DFT results

crystal, space group, system, measured, method, result
ScBiS3, R3c, -1% (0001) biaxial strain, -, B3LYP, computed smallest direct gap 2.815 eV
In5Ga2AlN8, P3m1, +2.25% shear strain between [1-100] and [11-20], -, hybrid DFT (HSE06), computed smallest direct gap 1.228 eV; E(ε) − E(0) 1.586 meV per atom; τ 1.631 GPa
iodine pentafluoride, Cmc2_1, -, -, DD-r2SCANH, computed smallest direct gap 9.628 eV
ZrSiS4, I4_1/amd, at 2 GPa, -, PBEsol0, computed smallest direct gap 3.404 eV
zinc telluride, Pnma, at 2 GPa, "ZnTe (cubic, F-43m) at ambient pressure: band gap = 2.26 eV (300 K)", PBE0, computed smallest direct gap 3.051 eV
H2CdF4, C2/m, on the lattice of H2HgF4, -, r2SCAN+D3(BJ), computed smallest direct gap 4.935 eV
TlZnCdBO3Cl2, R3, at 0.5 GPa, -, hybrid DFT (HSE06), computed smallest direct gap 5.394 eV
In2Ga2PAsSb2, Amm2, -, -, hybrid DFT (HSE06), computed smallest direct gap 0.221 eV